DFT results

compound, space group, case, theory, remark, result, observed
perovskite BaTiO3 supercell of 8 formula units with 1 Ti replaced by Sc and 1 H added interstitially, -, "lowest-energy config. found, stress = 0, SG P1, pseudocubic a ≤ b ≤ c", DFT-LDA, not checked against measurements, lattice parameter along the a axis 3.948 Å; lattice parameter b 3.985 Å; cell parameter along the c axis 4.007 Å; volume per formula unit 63.04 Å3; average cation–anion–cation bond angle between linked octahedra 173.9 °; maximum angular distortion of the unit cell from 90° 0.4 °, -
layered hexagonal (held flat) ZnO with Se on 2.08% of the anion sites, -, "stress-free, Zn48O47Se cell", DFT (PBEsol), not checked against measurements, cell parameter a 3.422 Å; unit-cell edge c 4.536 Å, -
Pca2₁ Hf0.5Zr0.5O2 with Y on 6.25% and W on 3.12% of the cation sites, -, "cell and ions relaxed to zero stress, single Zr15Hf14Y2WO64 SQS cell", r2SCAN+rVV10, not checked against measurements, cell parameter a 5.262 Å; lattice constant b 5.054 Å; unit-cell edge c 5.078 Å, -
Ce-doped wurtzite ZnO with Ce on 2.08% of cation sites and charge-compensating vacancies on 2.08% of cation sites, -, "cell and ions relaxed to zero stress, single Zn46CeO48 SQS cell", DFT (PBEsol), not checked against measurements, cell parameter a 3.225 Å; unit-cell edge c 5.236 Å, -
(010) 180° domain wall in orthorhombic Pca21 Hf0.857Y0.071Nb0.071O2, -, "Pbca-type wall with reversal of the tetragonal pattern, polar layer facing polar layer, one random supercell of 168 sites", r2SCAN+rVV10, -, unit-cell parameter a in the single-domain state 5.241 Å; lattice constant b (of a single domain) 5.033 Å; c_single-domain 5.057 Å, -
RP-structured Sr4Zr3O10, -, "(001) epilayer, biaxial strain 0%, SG P21/c, ideal R-P axes, a ≤ b", DFT-LDA, not checked against measurements; the Ruddlesden-Popper cell can't hold tilts that may lower it, lattice parameter along the a axis 4.065 Å; lattice parameter b 4.065 Å; cell parameter along the c axis 28.707 Å; volume per formula unit 237.21 Å3; average cation–anion–cation bond angle between linked octahedra 155.4 °; maximum angular distortion of the unit cell from 90° 0.4 °, -
GaP, No. 186, hexagonal wurtzite, RPBE, -, unit-cell edge length a 3.917 Å; unit-cell edge length c 6.450 Å, -
polar orthorhombic (Pca21) ZrO2 with Sr on 3.12% of the cation sites and Nb on 6.25% of the cation sites, -, "stress-free, one quasi-random Zr29Nb2SrO64 cell", DFT-LDA, not checked against measurements, cell parameter a 5.220 Å; lattice constant b 5.021 Å; unit-cell edge c 5.039 Å, -
polar orthorhombic (Pca21) Hf0.25Zr0.75O2 with La on 6.25% of the cation sites and compensating vacancies on 1.56% of the O sites, -, "stress-free, one quasi-random Zr23Hf7La2O63 cell", r2SCAN meta-GGA, not checked against measurements, cell parameter a 5.309 Å; lattice constant b 5.088 Å; unit-cell edge c 5.134 Å, -
"cubic rocksalt (B1) GaN with magnesium and tin substituting 25% and 25% of the cations, respectively", -, "cell and ions relaxed to zero stress, single Ga24Mg12Sn12N48 SQS cell", r2SCAN meta-GGA, not checked against measurements, cell parameter a 4.359 Å, -
Sc-doped wurtzite ZnO with Sc on 8.33% of cation sites and charge-compensating vacancies on 4.17% of cation sites, -, "cell and ions relaxed to zero stress, single Zn42Sc4O48 SQS cell", r2SCAN+rVV10, -, cell parameter a 3.266 Å; unit-cell edge c 5.112 Å, -
Pca2₁ HfO2 with Si on 3.12% and Ce on 3.12% of the cation sites, -, "cell and ions relaxed to zero stress, single Hf30SiCeO64 SQS cell", HSE06 hybrid DFT, not checked against measurements, cell parameter a 5.271 Å; lattice constant b 5.029 Å; unit-cell edge c 5.063 Å, -
"h-BN-like AlN with 8.33% Y substitution on the cation sublattice, layers constrained to be planar", -, "εxx = εyy = +2% referred to the wurtzite phase's (0001) plane, one SQS realization, Al44Y4N48", r2SCAN+rVV10, not checked against measurements, cell parameter a 3.230 Å; unit-cell edge c 4.407 Å, -
"layered hexagonal phase of Al0.75Sc0.25N containing zinc at 4.17% and silicon at 4.17% of the cation sites, constrained to stay flat", -, "cell and ions relaxed to zero stress, single Al32Sc12Si2Zn2N48 SQS cell", r2SCAN+rVV10, not checked against measurements, cell parameter a 3.391 Å; unit-cell edge c 4.259 Å, -
Al3Sc, No. 221, "L12, at an applied pressure of 4 GPa (hydrostatic)", r2SCAN meta-GGA, -, unit-cell edge length a 4.030 Å, "Al3Sc (L12, Pm-3m) at ambient pressure: a = 4.106 Å"
polar Pca2₁ HfO2 containing Ho on 18.8% of cation sites together with compensating O-site vacancies on 4.69% of O sites, -, "cell and ions relaxed to zero stress, single Hf26Ho6O61 SQS cell", DFT (PBEsol), not checked against measurements; the polar phase is strongly distorted, cell parameter a 5.201 Å; lattice constant b 5.092 Å; unit-cell edge c 5.116 Å, -
"ZnO (wurtzite), Cd content 8.33% of cation sites", -, "(0001) film, +3% biaxial strain, one Zn44Cd4O48 SQS", DFT (PBEsol), not checked against measurements, cell parameter a 3.357 Å; unit-cell edge c 5.074 Å, -
"layered hexagonal (held flat) AlN with Mg on 25% of the cation sites and Zr on 25% of the cation sites, with the dopants filling adjacent basal planes in turn", -, fully relaxed Al24Mg12Zr12N48 supercell, r2SCAN meta-GGA, not checked against measurements, cell parameter a 3.556 Å; unit-cell edge c 4.272 Å, -
polar orthorhombic (Pca21) HfO2 with Gd on 12.5% of the cation sites and F on 6.25% of the anion sites, -, "stress-free, one quasi-random Hf28Gd4O60F4 cell", r2SCAN+rVV10, not checked against measurements, cell parameter a 5.269 Å; lattice constant b 5.074 Å; unit-cell edge c 5.112 Å, -
Pca2₁ HfO2 with Ba on 6.25% and Ta on 12.5% of the cation sites, -, "cell and ions relaxed to zero stress, single Hf26Ta4Ba2O64 SQS cell", DFT (PBEsol), not checked against measurements, cell parameter a 5.265 Å; lattice constant b 5.062 Å; unit-cell edge c 5.068 Å, -
"Pca21-phase HfO2 with calcium on 3.12% of its cation sites, 1.56% of its O sites vacant to compensate and a further 3.12% vacant without compensation", -, "cell and ions relaxed to zero stress, single Hf31CaO61 SQS cell", DFT (PBEsol), not checked against measurements, cell parameter a 5.231 Å; lattice constant b 5.015 Å; unit-cell edge c 5.046 Å, -
"Sb-substituted AlN in the zinc blende structure, with a Sb cation site fraction of 4.17%", -, "cell and ions relaxed to zero stress, single Al46Sb2N48 SQS cell", r2SCAN meta-GGA, not checked against measurements, cell parameter a 4.400 Å, -
"layered hexagonal phase of ZnO containing lithium at 16.7% and scandium at 16.7% of the cation sites, constrained to stay flat", -, "cell and ions relaxed to zero stress, single Zn32Li8Sc8O48 SQS cell", r2SCAN meta-GGA, not checked against measurements, cell parameter a 3.463 Å; unit-cell edge c 4.408 Å, -
layered hexagonal polymorph of Al0.67Sc0.33N (kept unbuckled) containing 4.17% zinc in its cation sublattice and 4.17% oxygen in its anion sublattice, -, "cell and ions relaxed to zero stress, single Al30Sc16Zn2N46O2 SQS cell", DFT-LDA, not checked against measurements, cell parameter a 3.406 Å; unit-cell edge c 4.257 Å, -
"cobalt-doped ZnO, rocksalt phase, doping level 16.7% of cation sites", -, "cell and ions relaxed to zero stress, single Zn40Co8O48 SQS cell", DFT-LDA, not checked against measurements, cell parameter a 4.199 Å, -
rock salt ZnO with Na on 4.17% of the cation sites and compensating vacancies on 2.08% of the O sites, -, "stress-free, one quasi-random Zn46Na2O47 cell", r2SCAN+rVV10, not checked against measurements, cell parameter a 4.263 Å, -
layered hexagonal (held flat) AlN with O on 6.25% of the anion sites and compensating vacancies on 2.08% of the cation sites, -, "clamped to the wurtzite phase's (0001) plane at -3% biaxial strain, Al47N45O3 cell", DFT (PBEsol), not checked against measurements, cell parameter a 3.021 Å; unit-cell edge c 4.574 Å, -
"layered hexagonal phase of GaN containing strontium at 4.17% and titanium at 4.17% of the cation sites, constrained to stay flat", -, "cell and ions relaxed to zero stress, single Ga44Sr2Ti2N48 SQS cell", r2SCAN meta-GGA, not checked against measurements, cell parameter a 3.348 Å; unit-cell edge c 4.745 Å, -
Pca2₁ HfO2 with Y on 12.5% and W on 6.25% of the cation sites, -, "cell and ions relaxed to zero stress, single Hf26Y4W2O64 SQS cell", DFT-LDA, not checked against measurements, cell parameter a 5.213 Å; lattice constant b 5.008 Å; unit-cell edge c 5.028 Å, -
"sphalerite-type AlN with Ga and La occupying 8.33% and 8.33% of the cation sublattice, respectively", -, "cell and ions relaxed to zero stress, single Al40Ga4La4N48 SQS cell", r2SCAN meta-GGA, not checked against measurements, cell parameter a 4.480 Å, -
"Al0.75Sc0.25N with 6.25% cation-site Zr doping compensated by 2.08% cation-site vacancies in the layered-hexagonal (h-BN-type) phase, layers held planar", -, "εxx = εyy = -3% referred to the wurtzite phase's (0001) plane, one SQS realization, Al32Sc12Zr3N48", r2SCAN meta-GGA, not checked against measurements, cell parameter a 3.180 Å; unit-cell edge c 4.762 Å, -
"ZnS (wurtzite), Ca content 25% of cation sites", -, "cell and ions relaxed to zero stress, single Zn36Ca12S48 SQS cell", DFT (PBEsol), not checked against measurements, cell parameter a 3.948 Å; unit-cell edge c 6.264 Å, -